{"formula": "BiCuTe2", "sg": "Pnma", "xc": "r2SCAN+D4", "net magnetic moment [μB per atom]": 0.00}
{"formula": "CsCuS", "sg": "Cmcm", "xc": "rev-vdW-DF2", "net magnetic moment [μB per atom]": 0.00}
{"formula": "NaWS4", "sg": "P1", "xc": "r2SCAN+rVV10", "net magnetic moment [μB per atom]": 0.00}
{"formula": "Ba12LaLu22AgO48", "sg": "Pm", "xc": "DFT (r2SCAN)", "net magnetic moment [μB per atom]": 0.00}
{"formula": "Al4SiC4", "sg": "Pnnm", "xc": "DFT (r2SCAN)", "net magnetic moment [μB per atom]": 0.00}
{"formula": "barium bismuthate", "sg": "P1̄", "xc": "DFT (PBEsol)", "net magnetic moment [μB per atom]": 0.00}
{"formula": "BaLaMgO₆Sb", "sg": "Pc", "xc": "DFT (PBEsol)", "net magnetic moment [μB per atom]": 0.00}
{"formula": "BiNiO₆SrTa", "sg": "Pc", "xc": "hybrid DFT (HSE06)", "net magnetic moment [μB per atom]": 0.00}
{"formula": "HgIr₂S₅", "sg": "C2/m", "xc": "DFT (r2SCAN)", "net magnetic moment [μB per atom]": 0.00}
{"formula": "Al2CS", "sg": "I-42d", "xc": "r2SCAN+rVV10", "net magnetic moment [μB per atom]": 0.00}
{"formula": "ordered Mg₀.₅Cd₀.₅BeS₂", "sg": "C222₁", "xc": "DFT (r2SCAN)", "net magnetic moment [μB per atom]": 0.00}
{"formula": "O₄ThZr", "sg": "P2/c", "xc": "r2SCAN0", "net magnetic moment [μB per atom]": 0.00}